DFT results

Compound & Symmetry & Case & Theory & Remark & Voronoi spin population of the atom [electrons] \\
\hline
diamond cubic Si & Fd-3m & Ga on Si's site next to Sn on Si's site, charge 0, spin 1/2, about C3v symmetry, nucleus: Si with 4 Si at 2.35 to 2.36 Å, 5.97 Å from the atom with the most spin, mean of 3 alike & r²SCAN on HSE06 geometries & probably depends on the cell's size & 0.027 \\